Relaxed structures from a DFT study of MoO2Br2 adsorbed on Si-terminated tetragonal MoSi2(112) precovered with 6.5 Br per nm²

They can include metastable forms and reference structures, such as a clean host or a free molecule. Learned potentials proposed many of the starting structures, and made any amorphous part.

A slab (Br10Mo25O2Si60), relaxed in rev-vdW-DF2 with the first 48 atoms held:
97
Lattice="12.8556 0 0 -3.222 9.6417 0 0 0 27.5" pbc="T T F"
Si 3.178 3.18 6
Si 9.606 3.18 6
Si -0.039 6.394 6
Si 6.389 6.394 6
Si 3.172 9.608 6
Si 9.6 9.608 6
Si 5.609 2.397 6.673
Si 12.036 2.397 6.673
Si 2.392 5.611 6.673
Si 8.82 5.611 6.673
Si -0.825 8.825 6.673
Si 5.603 8.825 6.673
Mo 1.581 1.583 7.321
Mo 8.009 1.583 7.321
Mo 4.793 4.797 7.321
Mo 11.22 4.797 7.321
Mo 1.576 8.011 7.321
Mo 8.004 8.011 7.321
Si 3.982 0.769 7.968
Si 10.41 0.769 7.968
Si 0.765 3.983 7.968
Si 7.193 3.983 7.968
Si 3.977 7.197 7.968
Si 10.404 7.197 7.968
Si 3.196 3.199 8.641
Si 9.624 3.199 8.641
Si -0.02 6.413 8.641
Si 6.407 6.413 8.641
Si 3.191 9.627 8.641
Si 9.619 9.627 8.641
Mo 5.597 2.385 9.289
Mo 12.024 2.385 9.289
Mo 2.38 5.599 9.289
Mo 8.808 5.599 9.289
Mo -0.836 8.813 9.289
Mo 5.591 8.813 9.289
Si 1.57 1.571 9.937
Si 7.997 1.571 9.937
Si 4.781 4.785 9.937
Si 11.209 4.785 9.937
Si 1.564 7.999 9.937
Si 7.992 7.999 9.937
Si 4 0.787 10.609
Si 10.428 0.787 10.609
Si 0.784 4.001 10.609
Si 7.212 4.001 10.609
Si 3.995 7.215 10.609
Si 10.423 7.215 10.609
Mo 9.59 3.182 11.221
Mo 3.172 9.632 11.24
Mo 3.182 3.187 11.269
Mo -0.015 6.405 11.296
Mo 6.407 6.389 11.26
Mo 9.629 9.604 11.259
Si 12.053 2.366 11.922
Si 5.531 2.457 11.872
Si 2.405 5.616 11.89
Si -0.826 8.813 11.885
Si 5.59 8.82 11.87
Si 8.798 5.587 11.952
Si 11.221 4.761 12.48
Si 8.157 1.531 12.567
Si 1.589 1.574 12.647
Si 1.628 8.07 12.558
Si 8.04 7.982 12.73
Si 4.815 4.829 12.78
Mo 10.468 0.78 13.13
Mo 4.013 7.26 13.143
Mo 3.988 0.74 13.245
Mo 0.755 4.02 13.19
Mo -2.372 7.142 13.2
Mo 7.263 4.05 13.309
Si 9.725 3.166 13.795
Si 3.084 3.337 13.809
Si 6.397 6.463 13.838
Si -3.109 9.535 13.797
Si 0.162 6.429 13.936
Si 6.302 1.585 13.953
Si -0.72 8.688 14.511
Si 5.764 8.847 14.465
Si 2.771 8.973 14.548
Si 2.717 5.631 14.552
O -0.268 3.172 14.896
Si 11.827 1.661 14.981
Mo -1.428 4.848 14.988
O 9.854 6.108 14.976
Si 8.459 5.175 15.242
Br 3.276 1.926 15.633
Br 6.377 3.114 15.767
Br 3.327 5.359 16.727
Br -1.289 8.742 16.711
Br 2.223 8.849 16.734
Br 5.625 9.205 16.689
Br 9.672 3.78 16.845
Br 7.382 6.312 16.89
Br -0.155 5.599 16.991
Br 12.016 1.222 17.16

A slab (Br10Mo25O2Si60), relaxed in rev-vdW-DF2 with the first 48 atoms held:
97
Lattice="12.8556 0 0 -3.222 9.6417 0 0 0 27.5" pbc="T T F"
Si 3.178 3.18 6
Si 9.606 3.18 6
Si -0.039 6.394 6
Si 6.389 6.394 6
Si 3.172 9.608 6
Si 9.6 9.608 6
Si 5.609 2.397 6.673
Si 12.036 2.397 6.673
Si 2.392 5.611 6.673
Si 8.82 5.611 6.673
Si -0.825 8.825 6.673
Si 5.603 8.825 6.673
Mo 1.581 1.583 7.321
Mo 8.009 1.583 7.321
Mo 4.793 4.797 7.321
Mo 11.22 4.797 7.321
Mo 1.576 8.011 7.321
Mo 8.004 8.011 7.321
Si 3.982 0.769 7.968
Si 10.41 0.769 7.968
Si 0.765 3.983 7.968
Si 7.193 3.983 7.968
Si 3.977 7.197 7.968
Si 10.404 7.197 7.968
Si 3.196 3.199 8.641
Si 9.624 3.199 8.641
Si -0.02 6.413 8.641
Si 6.407 6.413 8.641
Si 3.191 9.627 8.641
Si 9.619 9.627 8.641
Mo 5.597 2.385 9.289
Mo 12.024 2.385 9.289
Mo 2.38 5.599 9.289
Mo 8.808 5.599 9.289
Mo -0.836 8.813 9.289
Mo 5.591 8.813 9.289
Si 1.57 1.571 9.937
Si 7.997 1.571 9.937
Si 4.781 4.785 9.937
Si 11.209 4.785 9.937
Si 1.564 7.999 9.937
Si 7.992 7.999 9.937
Si 4 0.787 10.609
Si 10.428 0.787 10.609
Si 0.784 4.001 10.609
Si 7.212 4.001 10.609
Si 3.995 7.215 10.609
Si 10.423 7.215 10.609
Mo 9.591 3.182 11.221
Mo 3.171 9.632 11.24
Mo 3.182 3.187 11.269
Mo -0.015 6.405 11.296
Mo 6.407 6.389 11.261
Mo 9.629 9.604 11.259
Si 12.053 2.366 11.922
Si 5.532 2.456 11.872
Si 2.404 5.616 11.89
Si -0.826 8.814 11.885
Si 5.59 8.821 11.871
Si 8.798 5.586 11.953
Si 11.222 4.76 12.48
Si 8.156 1.532 12.568
Si 1.588 1.573 12.648
Si 1.629 8.069 12.559
Si 8.04 7.983 12.729
Si 4.816 4.828 12.778
Mo 10.467 0.781 13.129
Mo 4.014 7.259 13.143
Mo 3.989 0.741 13.246
Mo 0.756 4.019 13.19
Mo -2.372 7.141 13.199
Mo 7.264 4.051 13.31
Si 9.726 3.166 13.795
Si 3.084 3.328 13.808
Si 6.398 6.462 13.837
Si -3.107 9.534 13.798
Si 0.158 6.43 13.931
Si 6.301 1.585 13.953
Si -0.714 8.684 14.512
Si 5.766 8.845 14.466
Si 2.772 8.971 14.548
Si 2.737 5.618 14.553
O -0.268 3.171 14.896
Si 11.828 1.659 14.979
Mo -1.425 4.849 14.989
O 9.856 6.106 14.976
Si 8.461 5.174 15.243
Br 3.275 1.922 15.636
Br 6.376 3.117 15.765
Br 3.334 5.354 16.731
Br -1.29 8.736 16.71
Br 2.22 8.843 16.733
Br 5.622 9.204 16.689
Br 9.671 3.781 16.847
Br 7.385 6.315 16.889
Br -0.152 5.591 16.995
Br 12.013 1.219 17.158

A slab (Br10Mo25O2Si60), relaxed in rev-vdW-DF2 with the first 48 atoms held:
97
Lattice="12.8556 0 0 -3.222 9.6417 0 0 0 27.5" pbc="T T F"
Si 3.178 3.18 6
Si 9.606 3.18 6
Si -0.039 6.394 6
Si 6.389 6.394 6
Si 3.172 9.608 6
Si 9.6 9.608 6
Si 5.609 2.397 6.673
Si 12.036 2.397 6.673
Si 2.392 5.611 6.673
Si 8.82 5.611 6.673
Si -0.825 8.825 6.673
Si 5.603 8.825 6.673
Mo 1.581 1.583 7.321
Mo 8.009 1.583 7.321
Mo 4.793 4.797 7.321
Mo 11.22 4.797 7.321
Mo 1.576 8.011 7.321
Mo 8.004 8.011 7.321
Si 3.982 0.769 7.968
Si 10.41 0.769 7.968
Si 0.765 3.983 7.968
Si 7.193 3.983 7.968
Si 3.977 7.197 7.968
Si 10.404 7.197 7.968
Si 3.196 3.199 8.641
Si 9.624 3.199 8.641
Si -0.02 6.413 8.641
Si 6.407 6.413 8.641
Si 3.191 9.627 8.641
Si 9.619 9.627 8.641
Mo 5.597 2.385 9.289
Mo 12.024 2.385 9.289
Mo 2.38 5.599 9.289
Mo 8.808 5.599 9.289
Mo -0.836 8.813 9.289
Mo 5.591 8.813 9.289
Si 1.57 1.571 9.937
Si 7.997 1.571 9.937
Si 4.781 4.785 9.937
Si 11.209 4.785 9.937
Si 1.564 7.999 9.937
Si 7.992 7.999 9.937
Si 4 0.787 10.609
Si 10.428 0.787 10.609
Si 0.784 4.001 10.609
Si 7.212 4.001 10.609
Si 3.995 7.215 10.609
Si 10.423 7.215 10.609
Mo 9.601 3.178 11.239
Mo 6.387 6.403 11.245
Mo 3.199 3.202 11.266
Mo -0.022 6.398 11.303
Mo 3.192 9.614 11.287
Mo 9.608 9.62 11.284
Si 12.038 2.365 11.925
Si 2.38 5.617 11.882
Si 8.785 5.604 11.948
Si -0.81 8.814 11.884
Si 5.533 8.85 11.864
Si 5.607 2.383 11.956
Si 11.196 4.788 12.493
Si 8.09 1.575 12.63
Si 4.829 4.831 12.59
Si 1.586 8.022 12.626
Si 8.189 7.958 12.571
Si 1.573 1.602 12.696
Mo 3.978 0.747 13.116
Mo 10.47 0.807 13.231
Mo 0.721 4.035 13.179
Mo 7.24 4.023 13.216
Mo -2.35 7.187 13.239
Mo 3.989 7.166 13.265
Si 3.035 3.385 13.723
Si 9.77 3.176 13.761
Si -3.079 9.573 13.837
Si 6.265 0.078 13.855
Si 6.321 8.015 13.928
Si 0.088 6.44 14.023
Si 2.405 5.609 14.535
Si 5.969 5.789 14.544
Si -0.631 8.795 14.508
Si 6.643 2.231 14.75
Si 8.681 5.081 14.882
Si 12.034 1.838 14.956
O -0.125 3.35 14.964
Mo 11.218 4.857 14.971
O 9.666 6.427 15.041
Br 3.873 2.155 15.476
Br 3.287 8.26 15.696
Br 6.394 9.566 15.682
Br 2.72 5.101 16.735
Br -0.932 9.187 16.733
Br 6.105 5.885 16.831
Br 9.399 4.206 16.933
Br -0.469 5.915 16.922
Br 6.866 1.912 16.994
Br 12.08 1.508 17.182

A slab (Br10Mo25O2Si60), relaxed in rev-vdW-DF2 with the first 48 atoms held:
97
Lattice="12.8556 0 0 -3.222 9.6417 0 0 0 27.5" pbc="T T F"
Si 3.178 3.18 6
Si 9.606 3.18 6
Si -0.039 6.394 6
Si 6.389 6.394 6
Si 3.172 9.608 6
Si 9.6 9.608 6
Si 5.609 2.397 6.673
Si 12.036 2.397 6.673
Si 2.392 5.611 6.673
Si 8.82 5.611 6.673
Si -0.825 8.825 6.673
Si 5.603 8.825 6.673
Mo 1.581 1.583 7.321
Mo 8.009 1.583 7.321
Mo 4.793 4.797 7.321
Mo 11.22 4.797 7.321
Mo 1.576 8.011 7.321
Mo 8.004 8.011 7.321
Si 3.982 0.769 7.968
Si 10.41 0.769 7.968
Si 0.765 3.983 7.968
Si 7.193 3.983 7.968
Si 3.977 7.197 7.968
Si 10.404 7.197 7.968
Si 3.196 3.199 8.641
Si 9.624 3.199 8.641
Si -0.02 6.413 8.641
Si 6.407 6.413 8.641
Si 3.191 9.627 8.641
Si 9.619 9.627 8.641
Mo 5.597 2.385 9.289
Mo 12.024 2.385 9.289
Mo 2.38 5.599 9.289
Mo 8.808 5.599 9.289
Mo -0.836 8.813 9.289
Mo 5.591 8.813 9.289
Si 1.57 1.571 9.937
Si 7.997 1.571 9.937
Si 4.781 4.785 9.937
Si 11.209 4.785 9.937
Si 1.564 7.999 9.937
Si 7.992 7.999 9.937
Si 4 0.787 10.609
Si 10.428 0.787 10.609
Si 0.784 4.001 10.609
Si 7.212 4.001 10.609
Si 3.995 7.215 10.609
Si 10.423 7.215 10.609
Mo 3.207 3.196 11.243
Mo 9.608 3.198 11.242
Mo -0.036 6.407 11.254
Mo 6.409 6.393 11.283
Mo 3.202 9.632 11.252
Mo 9.615 9.609 11.273
Si 2.417 5.607 11.847
Si 5.611 2.4 11.867
Si 12.001 2.399 11.891
Si 8.752 5.661 11.884
Si -0.834 8.818 11.863
Si 5.625 8.833 11.878
Si 8.037 1.622 12.598
Si -1.472 4.741 12.578
Si 1.597 1.57 12.737
Si 4.794 4.778 12.721
Si 1.577 7.999 12.745
Si 8.03 8.019 12.792
Mo 4.011 0.776 13.102
Mo 0.849 4 13.118
Mo 3.977 7.222 13.095
Mo 10.43 0.802 13.185
Mo -2.374 7.251 13.227
Mo 7.219 3.934 13.259
Si 3.213 3.146 13.827
Si 0.045 6.342 13.836
Si 6.265 6.639 13.842
Si 3.183 9.584 13.816
Si 9.644 9.572 13.858
Si 9.546 4.854 13.981
Si -0.473 2.244 14.463
Si 5.627 2.259 14.482
Si 9.281 2.597 14.545
Si 2.53 5.597 14.458
Si -0.513 8.743 14.454
Si 5.513 8.955 14.524
Br 6.69 5.205 15.629
Br 9.971 6.362 15.761
Br 5.345 2.17 16.734
Br -0.189 2.583 16.681
Br 2.545 5.606 16.72
Br -0.45 8.752 16.714
Br 9 2.586 16.787
Br 5.302 8.593 16.762
O 8.748 9.044 17.009
Mo 8.506 8.893 18.681
O 10.518 0.334 19.143
Br 7.867 6.628 19.185
Br -2.337 9.463 19.86

A slab (Br10Mo25O2Si60), relaxed in rev-vdW-DF2 with the first 48 atoms held:
97
Lattice="12.8556 0 0 -3.222 9.6417 0 0 0 27.5" pbc="T T F"
Si 3.178 3.18 6
Si 9.606 3.18 6
Si -0.039 6.394 6
Si 6.389 6.394 6
Si 3.172 9.608 6
Si 9.6 9.608 6
Si 5.609 2.397 6.673
Si 12.036 2.397 6.673
Si 2.392 5.611 6.673
Si 8.82 5.611 6.673
Si -0.825 8.825 6.673
Si 5.603 8.825 6.673
Mo 1.581 1.583 7.321
Mo 8.009 1.583 7.321
Mo 4.793 4.797 7.321
Mo 11.22 4.797 7.321
Mo 1.576 8.011 7.321
Mo 8.004 8.011 7.321
Si 3.982 0.769 7.968
Si 10.41 0.769 7.968
Si 0.765 3.983 7.968
Si 7.193 3.983 7.968
Si 3.977 7.197 7.968
Si 10.404 7.197 7.968
Si 3.196 3.199 8.641
Si 9.624 3.199 8.641
Si -0.02 6.413 8.641
Si 6.407 6.413 8.641
Si 3.191 9.627 8.641
Si 9.619 9.627 8.641
Mo 5.597 2.385 9.289
Mo 12.024 2.385 9.289
Mo 2.38 5.599 9.289
Mo 8.808 5.599 9.289
Mo -0.836 8.813 9.289
Mo 5.591 8.813 9.289
Si 1.57 1.571 9.937
Si 7.997 1.571 9.937
Si 4.781 4.785 9.937
Si 11.209 4.785 9.937
Si 1.564 7.999 9.937
Si 7.992 7.999 9.937
Si 4 0.787 10.609
Si 10.428 0.787 10.609
Si 0.784 4.001 10.609
Si 7.212 4.001 10.609
Si 3.995 7.215 10.609
Si 10.423 7.215 10.609
Mo 9.602 3.204 11.242
Mo 3.192 3.196 11.26
Mo -0.028 6.403 11.269
Mo 6.415 6.399 11.303
Mo 3.205 9.624 11.287
Mo 9.618 9.602 11.286
Si 2.416 5.613 11.846
Si 5.617 2.404 11.867
Si 11.997 2.423 11.856
Si 8.757 5.626 11.886
Si -0.833 8.815 11.867
Si 5.597 8.82 11.98
Si -1.494 4.758 12.574
Si 8.096 7.994 12.603
Si 1.595 1.571 12.678
Si 8.059 1.629 12.651
Si 4.79 4.783 12.693
Si 1.566 7.998 12.746
Mo 3.972 0.784 13.098
Mo 10.488 0.82 13.145
Mo 3.956 7.161 13.148
Mo 0.836 4.017 13.171
Mo -2.372 7.241 13.229
Mo 7.203 3.958 13.276
Si 6.278 0.183 13.782
Si 3.185 3.116 13.83
Si 0.047 6.358 13.845
Si 6.258 6.594 13.878
Si -3.184 9.564 13.872
Si 9.533 4.84 14.001
Si -0.481 2.248 14.289
Si 5.468 2.437 14.516
Si 9.329 2.569 14.539
Si 2.568 5.484 14.465
Si -0.468 8.703 14.474
Si 6.883 8.726 14.756
Br 3.871 8.556 15.558
Br 6.686 5.141 15.695
Br 10.02 6.32 15.789
Br 2.522 5.41 16.74
Br -0.398 8.692 16.743
Br 5.27 2.187 16.763
Br 9.073 2.463 16.793
Br 7.39 8.562 16.945
Br 0.29 1.933 17.732
O 3.031 2.613 19.581
Mo 1.353 2.746 19.74
Br 0.745 5.026 20.197
O 0.895 1.773 21.043

A slab (Br8Mo24Si60), relaxed in rev-vdW-DF2 with the first 48 atoms held:
92
Lattice="12.8556 0 0 -3.222 9.6417 0 0 0 27.5" pbc="T T F"
Si 3.178 3.18 6
Si 9.606 3.18 6
Si -0.039 6.394 6
Si 6.389 6.394 6
Si 3.172 9.608 6
Si 9.6 9.608 6
Si 5.609 2.397 6.673
Si 12.036 2.397 6.673
Si 2.392 5.611 6.673
Si 8.82 5.611 6.673
Si -0.825 8.825 6.673
Si 5.603 8.825 6.673
Mo 1.581 1.583 7.321
Mo 8.009 1.583 7.321
Mo 4.793 4.797 7.321
Mo 11.22 4.797 7.321
Mo 1.576 8.011 7.321
Mo 8.004 8.011 7.321
Si 3.982 0.769 7.968
Si 10.41 0.769 7.968
Si 0.765 3.983 7.968
Si 7.193 3.983 7.968
Si 3.977 7.197 7.968
Si 10.404 7.197 7.968
Si 3.196 3.199 8.641
Si 9.624 3.199 8.641
Si -0.02 6.413 8.641
Si 6.407 6.413 8.641
Si 3.191 9.627 8.641
Si 9.619 9.627 8.641
Mo 5.597 2.385 9.289
Mo 12.024 2.385 9.289
Mo 2.38 5.599 9.289
Mo 8.808 5.599 9.289
Mo -0.836 8.813 9.289
Mo 5.591 8.813 9.289
Si 1.57 1.571 9.937
Si 7.997 1.571 9.937
Si 4.781 4.785 9.937
Si 11.209 4.785 9.937
Si 1.564 7.999 9.937
Si 7.992 7.999 9.937
Si 4 0.787 10.609
Si 10.428 0.787 10.609
Si 0.784 4.001 10.609
Si 7.212 4.001 10.609
Si 3.995 7.215 10.609
Si 10.423 7.215 10.609
Mo 3.175 9.628 11.244
Mo 9.629 9.624 11.244
Mo 3.197 3.179 11.276
Mo 9.608 3.193 11.259
Mo -0.008 6.418 11.256
Mo 6.406 6.394 11.259
Si -0.795 2.393 11.851
Si 5.542 2.446 11.88
Si 2.414 5.619 11.877
Si 8.812 5.605 11.863
Si -0.823 8.827 11.869
Si 5.572 8.828 11.893
Si 8.166 1.528 12.588
Si 1.606 8.05 12.604
Si 1.581 1.562 12.719
Si 8.02 7.999 12.734
Si 4.809 4.803 12.784
Si 11.224 4.785 12.752
Mo 10.491 0.786 13.126
Mo 0.77 4.008 13.1
Mo 10.433 7.204 13.103
Mo 7.265 4.042 13.223
Mo 4.004 7.232 13.174
Mo 4.006 0.722 13.259
Si 9.685 3.129 13.844
Si 3.059 3.401 13.838
Si -0.015 6.364 13.825
Si 6.431 6.364 13.82
Si 9.638 9.571 13.83
Si 6.32 1.669 13.994
Si -0.679 2.38 14.46
Si 9.12 5.534 14.459
Si 2.351 5.724 14.521
Si -0.792 8.671 14.481
Si 5.974 8.663 14.483
Si 2.867 9.043 14.532
Br 3.451 1.97 15.632
Br 6.691 3.219 15.767
Br -0.661 2.393 16.721
Br 9.118 5.584 16.72
Br -1.078 8.575 16.73
Br 6.221 8.67 16.729
Br 2.384 5.404 16.767
Br 2.565 9.056 16.775
